{"formula": "theta-Al2O3", "sg": "C2/m", "case": "F on O's site, on the O site with 3 Al neighbours at a mean 1.79 Å, net spin 1 μB at charge 0 and 0 μB at charge -1, in a metastable form at charge -1", "xc": "HISS", "remark": "one charge is never the lowest (negative U); this method missed its lab check", "(0/-) level relative to the valence band maximum [eV]": 6.70, "(0/-) level's depth below the conduction band minimum [eV]": 1.14}
{"formula": "Mg1 Se8 Zn7", "sg": "F-43m, #216", "case": "Ge_Se, ordered-alloy host, Wyckoff position 16e, coordinated by 4 Zn atoms (mean bond length 2.47 Å)", "xc": "G0W0 from r2SCAN + r2SCAN relaxation energies", "remark": "may be too deep; the host's gap may be too narrow; not converged with the cell's size; not checked against measurements", "(2+/+) level relative to the valence band maximum [eV]": 0.75}